Simulation summary

We ran r2SCAN+D4 on In3GaPSb3 (space group R3m) and found that its DOS within ~0.2 eV of EF is 0.030 states/eV per atom.